DFT results

Q: What does r2SCAN give for Ti2CuGe (P4/mmm) (-1% biaxial strain in the (001) plane) (remark: without LO-TO splitting)?
A: The top optical phonon is 332 cm⁻¹.

Task: estimate the PBEsol result for NaFeSe2 (I-4m2) (remark: not the ground state).
Answer: volume 20.5 Å³ per atom

Task: estimate the MS0 result for SrPt2SiAl (I-4m2).
Answer: volume 19.1 Å³ per atom

Task: estimate the MS-B86bl result for MnPd2Pt (P4/mmm).
Answer: volume 14.6 Å³ per atom

Task: estimate the HSE06 result for Cd2HgZnSe3S (Pmm2) (+2.4% biaxial strain in the (001) plane, other dimensions held) (remark: without LO-TO splitting).
Answer: top optical phonon 251 cm⁻¹

Q: What does mBEEF give for TaNbPt2Pd8 (C2/m) (+3% uniaxial strain along [100])?
A: The calculated band gap is 0.00 eV.

Q: What does PBEsol give for In2Al5P3Bi4 (R3m)?
A: The shear modulus (Hill average) is 22.19 GPa, the Young's modulus (Hill average) is 58.12 GPa, the elastic constant C11 is 83.08 GPa, the elastic constant C12 is 38.15 GPa, the elastic constant C13 is 29.31 GPa and the elastic constant C33 is 99.36 GPa.

Q: What does PBEsol give for V2Pd (P4/nmm)?
A: The lowest optical phonon at the zone centre (negative if imaginary) is 87.97 cm⁻¹, the resistivity from phonons at 300 K (in the basal plane) is 16.98 μΩ cm, the resistivity from phonons at 300 K (along c) is 51.22 μΩ cm, the electron-phonon coupling constant λ is 0.487 and the electrons' mean free path at 300 K is 5.353 nm.